{"formula": "Zn5Co2Hf4", "sg": "P2/m", "xc": "r2SCAN meta-GGA", "mean Bader charge (Hf) [e]": 1.37, "mean Bader charge (Co) [e]": -1.35, "mean Bader charge (Zn) [e]": -0.56}
{"formula": "Al6GaCu", "sg": "P4/mmm", "xc": "r2SCAN meta-GGA", "absorption of a small sphere in water (400 to 700 nm) [μm²/μm³]": 4.4, "absorption of a small sphere in water (700 to 1350 nm) [μm²/μm³]": 1.1}
{"formula": "C6H11BrO2", "sg": "P21/c", "xc": "HSE06 hybrid DFT", "calculated band gap [eV]": 6.5}
{"formula": "CoSiB2O6", "sg": "R-3", "xc": "r²SCAN+U", "mean spins with what they induce (Co) [μB]": 3}
{"formula": "Zn3Ti12Sb", "sg": "Pmmm", "xc": "r2SCAN meta-GGA", "magnetic moment [μB per atom]": 0.0}
{"formula": "HgScPuO6", "sg": "P-31c", "xc": "r2SCAN meta-GGA", "quadrupole coupling size (O) [MHz]": 3.15, "highest NQR line (O) [MHz]": 0.884}
{"formula": "SrVAsO6", "sg": "P-31c", "xc": "r2SCAN meta-GGA", "mean Bader charge (Sr) [e]": 1.72, "mean Bader charge (V) [e]": 2.38, "mean Bader charge (As) [e]": 2.88, "mean Bader charge (O) [e]": -1.16}
{"formula": "KLaPdO3", "sg": "C2/m", "xc": "r2SCAN meta-GGA", "electron effective mass [electron masses]": 0.50}
{"formula": "Mo3Ni2O8", "sg": "P63mc", "xc": "HSE06 hybrid DFT", "calculated least direct gap [eV]": 2.79}
{"formula": "GaPoI", "sg": "Pnnm", "xc": "r²SCAN+rVV10", "volume [Å³ per atom]": 36}
{"formula": "IrTi3Se8", "sg": "R-3m", "xc": "r²SCAN+rVV10", "unscreened plasma energy of free electrons [eV]": 2.72, "least unscreened plasma energy over polarisations [eV]": 0.22, "lowest plasmon [eV]": 20.16, "sunlight absorbed by an opaque piece [%]": 62, "daylight through a 10 nm film [%]": 48, "width of hyperbolic range [eV]": 0.27}
{"formula": "Cs2LiIrCl6", "sg": "P-3m1", "xc": "r²SCAN+rVV10 shifted to the HSE06 gap", "refractive index at long wavelengths": 1.82, "electronic permittivity": 3.33, "refractive index at 589 nm": 1.86, "birefringence at long wavelengths": 0.007, "birefringence at 589 nm": 0.008, "Abbe number": 35}
{"formula": "YVMnSi2", "sg": "I-4m2", "xc": "r2SCAN meta-GGA", "site moments (Y) [μB]": -0.09, "site moments (V) [μB]": -1.71, "site moments (Mn) [μB]": 3.08}
{"formula": "PdBi3O7", "sg": "C2221", "xc": "r2SCAN meta-GGA", "mean Bader basin volume (Bi) [Å³]": 16.8, "mean Bader basin volume (Pd) [Å³]": 11.5, "mean Bader basin volume (O) [Å³]": 13.2}
{"formula": "SnKAsS5", "sg": "Pbam", "xc": "r²SCAN+rVV10", "electron effective mass [electron masses]": 2.00}
{"formula": "Sn2In2Mg", "sg": "P4/mbm", "xc": "r2SCAN meta-GGA", "reflectance (450 nm) [%]": 80, "reflectance (550 nm) [%]": 79, "reflectance (633 nm) [%]": 79, "reflectance (650 nm) [%]": 79}
{"formula": "VZrO4", "sg": "P21/c", "xc": "r²SCAN+U", "mean Bader charge (Zr) [e]": 2.71, "mean Bader charge (V) [e]": 2.25, "mean Bader charge (O) [e]": -1.24}
{"formula": "HgCuSCl", "sg": "Pmma", "xc": "r²SCAN+rVV10", "electron effective mass [electron masses]": 0.39}
{"formula": "Hf6RuBi2", "sg": "P-62m", "xc": "r2SCAN meta-GGA", "nearest neighbours (Hf–Ru) [Å]": 2.65, "nearest neighbours (Hf–Bi) [Å]": 3.04}
{"formula": "CdCuLa2As2O2", "sg": "P-4m2", "xc": "r2SCAN meta-GGA", "nearest neighbours (La–O) [Å]": 2.38, "nearest neighbours (Cd–As) [Å]": 2.63, "nearest neighbours (Cu–As) [Å]": 2.63}
{"formula": "SnLi2N2", "sg": "P-3m1", "xc": "r2SCAN meta-GGA", "mean Bader charge (Li) [e]": 0.86, "mean Bader charge (Sn) [e]": 2.05, "mean Bader charge (N) [e]": -1.89}
{"formula": "GaAgIrLa2", "sg": "P21/m", "xc": "r2SCAN meta-GGA", "states at the Fermi level [per eV per atom]": 0.72}
{"formula": "NiHgO", "sg": "Cmmm", "xc": "r2SCAN meta-GGA", "volume [Å³ per atom]": 15}
{"formula": "Zn3Pt4YSr2", "sg": "P-4m2", "xc": "r2SCAN meta-GGA", "remark": "metallic, and in good metals electrons carry most of the heat", "bulk over shear modulus": 3.31, "longitudinal sound speed [km/s]": 3.55, "transverse sound speed [km/s]": 1.65, "mean sound speed [km/s]": 1.86, "Debye temperature [K]": 200, "minimum lattice thermal conductivity [W/(m K)]": 0.50}
{"formula": "Li2MnSnS4", "sg": "Pc", "xc": "r2SCAN meta-GGA", "electron mass (at 9° from the normal to the ab plane) [m_e]": 0.83, "electron mass (at 9° from a) [m_e]": 3.4, "electron mass (along b) [m_e]": 4.0}
{"formula": "Au6PdCr", "sg": "P4/mmm", "xc": "HSE06 hybrid DFT", "calculated band gap [eV]": 0.0}
{"formula": "Fe4Co8Ga3Ge", "sg": "R-3m", "xc": "r2SCAN meta-GGA", "nearest neighbours (Co–Ge) [Å]": 2.43, "nearest neighbours (Fe–Co) [Å]": 2.43, "nearest neighbours (Co–Ga) [Å]": 2.46}
{"formula": "VCrO4", "sg": "Imma", "xc": "r²SCAN+U", "mean Bader basin volume (Cr) [Å³]": 7.6, "mean Bader basin volume (V) [Å³]": 6.6, "mean Bader basin volume (O) [Å³]": 11.6}
{"formula": "Sn2Au3Yb2", "sg": "R-3m", "xc": "r2SCAN meta-GGA", "interband ε2 (0.5 eV)": 79, "interband ε2 (0.75 eV)": 62, "interband ε2 (1 eV)": 41, "interband ε2 (1.25 eV)": 31, "interband ε2 (1.5 eV)": 29, "interband ε2 (2 eV)": 26}
{"formula": "ZrLaBaN3", "sg": "P21/m", "xc": "r2SCAN meta-GGA", "mean Bader charge (Ba) [e]": 1.35, "mean Bader charge (La) [e]": 1.79, "mean Bader charge (Zr) [e]": 2.21, "mean Bader charge (N) [e]": -1.79}
{"formula": "C18H46Cl2N2O2Si2", "sg": "P-1", "xc": "r²SCAN+rVV10 shifted to the HSE06 gap", "onset of direct absorption at 1 per μm [eV]": 6.98, "calculated onset above band gap [eV]": 0.39, "onset of direct absorption at 10 per μm [eV]": 7.26, "direct absorption at 589 nm [per μm]": 0.00, "efficiency of an ideal solar cell 0.5 μm thick by direct absorption [%]": 0.0}
{"formula": "La4GeTe2Se", "sg": "P2/m", "xc": "r²SCAN+rVV10", "states at the Fermi level per eV per atom of its element (La 5d)": 0.65, "states at the Fermi level per eV per atom of its element (La 4f)": 0.10, "states at the Fermi level per eV per atom of its element (Ge 4s)": 0.002, "states at the Fermi level per eV per atom of its element (Ge 4p)": 0.12, "states at the Fermi level per eV per atom of its element (Te 5s)": 0.002, "states at the Fermi level per eV per atom of its element (Te 5p)": 0.073}